Computed values

Compound	Symmetry	experiment	Theory	Remark	ΔE_f [eV atom⁻¹]
GaCu₂InO₄	P2/m	-	MACE-MPA-0 (machine-learned potential)	-	-1.35
Er₂Fe₂CoCu	Amm2	-	PBE	-	-0.14
GeSiCSn	P3m1	-	PBE	-	0.44
In₃GaP₃Sb	Pmm2	-	WC	-	-0.15
MgO	F4̄3m	MgO (fcc, Fm-3m): formation enthalpy -143.84 kcal/mol (298 K)	PBE	-	-2.63
Ta4FeP	P4/mcc	-	PBE	-	-0.42
TaRuCoAl	P4mm	-	PBEsol	-	-0.49
InAgOTe	P3m1	-	PBEsol	-	-0.40
RuIr	P4/mmm	-	r²SCAN	-	-0.02
CrFeTe₂	P3̄m1	-	PBE	doubtful: it includes the strain energy of another functional's geometry	0.06
YScSi₂O₇	C2/m	-	BLYP	doubtful: it includes the strain energy of another functional's geometry	-3.31
ordered GeS₀.₅Se₀.₅	R3̄m	-	PBEsol	-	-0.26
FeCu₂PtNi₄	P4mm	-	MACE-MPA-0 (machine-learned potential)	-	-0.04
Ta₃W₃C₄	P3m1	-	LDA	doubtful: it includes the strain energy of another functional's geometry	-0.24
Pd2InAs	Pmn21	-	r²SCAN	-	-0.47
TaSnTe₄	P2/m	-	PET-OMAD-S (machine-learned potential)	doubtful: it includes the strain energy of another functional's geometry	-0.21